DFT results

MnNi2Cu (Cmmm) by LDA (remark: doubtful) → density of states N(E) averaged over approximately E_F ± 0.4 eV 0.886 states/eV per atom
HfMgZn4 (Pmma) by GGA-PBE → density of states N(E) averaged over approximately E_F ± 0.4 eV 0.494 states/eV per atom
Zr2SSeTe2 (P3m1) by GGA-PBE → density of states N(E) averaged over approximately E_F ± 0.4 eV 0.268 states/eV per atom
Ba4Zr3TaO12 (Im-3m) by GGA-PBEsol → density of states N(E) averaged over approximately E_F ± 0.4 eV 0.145 states/eV per atom
Ti3MoS8 (P-6m2), constrained to the W3MoS8 lattice by PBE+D3(BJ) → density of states N(E) averaged over approximately E_F ± 0.4 eV 0.276 states/eV per atom
Ta2Mo2Se7Te (Pm) by PBE+D3(BJ) → density of states N(E) averaged over approximately E_F ± 0.4 eV 0.371 states/eV per atom
MnFeNi2P2 (Pmn2_1), under uniaxial strain of +1% in the [100] direction by LDA → density of states N(E) averaged over approximately E_F ± 0.4 eV 0.730 states/eV per atom, DOS spin polarization near E_F -45.51 %, maximum site-projected spin moment 2.403 Bohr magnetons
Mo3ReS8 (Imm2), (010) in-plane biaxial strain of -1% by vdW-DF → density of states N(E) averaged over approximately E_F ± 0.4 eV 0.266 states/eV per atom, strain energy 2.030 meV/atom, ⟨σ_∥⟩ (tension positive) -1.697 GPa